Computed values

Within r²SCAN, interstitial O at the coincidence interface of tetragonal WSi<sub>2</sub>(110) with Ti-terminated TiN(111) (0.71 nm² of interface per solute atom, surface cell ratio 4:9, relative rotation 0.2°, residual TiN strain 1.2% / 0.4%) (remark: not checked against measurements; an idealized interface, with no sites tried inside the TiN; the conductor would break within itself first) is found to have a free-surface segregation energy from an interstitial site in bulk WSi2 (negative if bound) (solute on the WSi2 fracture surface) of -4.97 eV.